The (0 1 0) surface plane of Zr₄HfCN₄ in #44 (9.1 Å film) was studied in PET-OMAD-S (machine-learned potential), where its surface energy σ equals 1.47 J/m^2.
Pt₂NbSe₂STe₃ in #8 was studied in r2SCAN+rVV10, where its cell volume per atom equals 24.7 Å^3/atom.